Simulation summary

Formula	Case	Method	d(B–C) at the defect [Å]	Total spin magnetic moment [μB]
wurtzite AlN	C–B defect pair (C_N–B_Al), charge -1, Cs symmetry	r2SCAN	1.629	0